{"formula": "Na2TeO", "sg": "P31m", "xc": "GGA-PBE", "formation energy [eV/atom]": -0.92}
{"formula": "VFeNiSi", "sg": "No. 119", "xc": "PW91", "remark": "doubtful: it includes the strain energy of another functional's geometry", "formation energy [eV/atom]": -0.36}
{"formula": "TaMoC2", "sg": "No. 164", "xc": "GGA-PBE", "formation energy [eV/atom]": -0.10}
{"formula": "InGaTe2", "sg": "P-6m2", "xc": "PBEsol+D3(BJ)", "remark": "doubtful: it includes the strain energy of another functional's geometry", "formation energy [eV/atom]": -0.20}
{"formula": "CoTeO3F", "sg": "No. 14", "xc": "PBE+U", "formation energy [eV/atom]": -1.61}
{"formula": "Ti2NiCN2", "sg": "No. 156", "xc": "PET-OMat-S (machine-learned potential)", "formation energy [eV/atom]": -0.78}
{"formula": "ordered Hg0.25Cd0.5Zn0.25O", "sg": "No. 156", "xc": "r²SCAN", "remark": "doubtful: it includes the strain energy of another functional's geometry", "formation energy [eV/atom]": -1.01}
{"formula": "Ca3GeS", "sg": "Pm-3m", "xc": "GGA-PBE", "formation energy [eV/atom]": -0.94}
{"formula": "Fe3Zn4", "sg": "No. 12", "xc": "MACE-MPA-0 (machine-learned potential)", "remark": "doubtful: it relaxed to a cell whose proportions differ from the given one's by over 8%", "formation energy [eV/atom]": 0.06}
{"formula": "Ti3InN4", "sg": "No. 221", "xc": "GGA-PBE", "formation energy [eV/atom]": -1.01}
{"formula": "HfAu3", "sg": "No. 166", "xc": "LDA", "remark": "doubtful: it includes the strain energy of another functional's geometry", "formation energy [eV/atom]": -0.37}
{"formula": "CuSnP2", "sg": "I-42d", "xc": "GGA-PBE", "formation energy [eV/atom]": -0.03}